DFT results

r2SCAN+rVV10 predicts that CsF (100) on a MgO (100) substrate has an ideal work of separation of 0.462 J/m², a minimum distance across the interface d_min of 2.23 angstrom and a dipole potential step across the interface of -2.51 eV. r2SCAN+rVV10 predicts that C2/m SrBi2O4(100) on Pbca PdSe2(001) has an ideal work of separation of 0.328 J/m², a minimum distance across the interface d_min of 3.40 angstrom and a dipole potential step across the interface of -0.342 eV. r2SCAN+rVV10 gives δ-NbN (100) on a CsN3 (112) substrate (remark: this method failed a lab check: work of separation) an ideal work of separation of 0.589 J/m². r2SCAN+rVV10 gives Fm-3m Fe3Si(110) on Fd-3m CoCr2O4(110) (remark: this method failed a lab check: work of separation) an ideal work of separation of 1.68 J/m². r2SCAN+rVV10 predicts that Cu (111) on a NiSi (001) substrate, fit 3 has an ideal work of separation of 3.04 J/m², a minimum distance across the interface d_min of 2.21 angstrom and a contact potential difference (CPD) of 0.270 eV. r2SCAN+rVV10 gives ZrMo2 (111) on a PtTe2 (0001) substrate an ideal work of separation of 2.56 J/m², a minimum distance across the interface d_min of 2.63 angstrom and a contact potential difference (CPD) of -1.53 eV. r2SCAN+rVV10 gives I4/mmm TiAl3(112) on P63mc BeO(10-10) (remark: this method failed a lab check: work of separation) an ideal work of separation of 0.736 J/m². r2SCAN+rVV10 predicts that Fm-3m Ca(110) on Im-3m Mo(110), fit 2 has an ideal work of separation of 1.93 J/m², a minimum distance across the interface d_min of 2.69 angstrom and a contact potential difference (CPD) of -1.73 eV.